Calculated properties

[r2SCAN] TaFe₂Rh [P4/mmm]: average Ta Bader charge = 1.20 e, average Fe Bader charge = -0.04 e, average Rh Bader charge = -1.12 e
[r2SCAN] PtS [P4₂/m]: average Pt Bader charge = 0.30 e, average S Bader charge = -0.30 e
[r2SCAN] Sr2Cu3AlGe4 [P-4m2]: average Sr Bader charge = 1.37 e, average Cu Bader charge = -0.26 e, average Al Bader charge = 1.63 e, average Ge Bader charge = -0.90 e
[r2SCAN] BaAsF₅ [Pbcm]: average Ba Bader charge = 1.77 e, average As Bader charge = 2.05 e, average F Bader charge = -0.76 e
[r²SCAN+U] Tl₂MoCl₂F₄ [C2/m]: average Tl Bader charge = 0.85 e, average Mo Bader charge = 2.46 e, average Cl Bader charge = -0.64 e, average F Bader charge = -0.72 e
[r2SCAN] Y3FeIn2Al3 [P-62m]: average Y Bader charge = 1.55 e, average Fe Bader charge = -1.49 e, average In Bader charge = -1.78 e, average Al Bader charge = 0.14 e
[r2SCAN] AuInZrS₃ [Cmcm]: average Au Bader charge = -0.06 e, average In Bader charge = 1.01 e, average Zr Bader charge = 2.17 e, average S Bader charge = -1.04 e
[r²SCAN+rVV10] La₂PtS [R-3m]: average La Bader charge = 1.62 e, average Pt Bader charge = -1.79 e, average S Bader charge = -1.44 e
[r2SCAN] SrZnSn(PO₄)₂ [P-1]: average Sr Bader charge = 1.72 e, average Zn Bader charge = 1.38 e, average Sn Bader charge = 1.48 e, average P Bader charge = 3.87 e, average O Bader charge = -1.54 e
[r2SCAN] YHgIn₂ [P4/mmm]: average Y Bader charge = 1.53 e, average Hg Bader charge = -0.86 e, average In Bader charge = -0.33 e
[r²SCAN+rVV10] C₆H₈N₂O [P2₁/c]: average C Bader charge = 0.33 e, average H Bader charge = 0.23 e, average O Bader charge = -1.19 e, average N Bader charge = -1.32 e
[r2SCAN] CuAg2Au [P4/nmm]: average Cu Bader charge = 0.27 e, average Ag Bader charge = 0.09 e, average Au Bader charge = -0.45 e